| crystal | case | theory | remark | result |
|---|---|---|---|---|
| amorphous ternary oxide containing indium and zinc in a mole ratio of 1 to 5 | Zn atom (bonded to 4 O at 1.91 to 2.04 Å) (the lower in coupling of 2 such), undefected host, quenched structure no. 4 | r²SCAN | such values missed their lab check; a learned potential made the glass | quadrupole coupling C_Q of ⁶⁷Zn 16.1 MHz; field-gradient asymmetry η 0.76 |
| amorphous ternary oxide containing gallium and zinc in a mole ratio of 1 to 5 | Zn atom (bonded to 4 O; 3.95 Å from the defect) at an O vacancy (charge 0; the missing O was bonded to 1 Ga and 3 Zn; nearest metals Zn at 1.4 Å, Zn at 1.8 Å, Zn at 1.9 Å, Ga at 3.0 Å and Zn at 3.4 Å) | HSE06 on r2SCAN geometries | such values missed their lab check; a learned potential made the glass; includes a lasting rearrangement of the glass | quadrupole coupling C_Q of ⁶⁷Zn 31.4 MHz |
| amorphous ternary oxide containing indium and zinc in a mole ratio of 1 to 2 | Zn atom (bonded to 4 O at 1.96 to 2.05 Å), undefected host, quenched structure no. 5 | HSE06 on r2SCAN geometries | such values missed their lab check; a learned potential made the glass | quadrupole coupling C_Q of ⁶⁷Zn -17.9 MHz |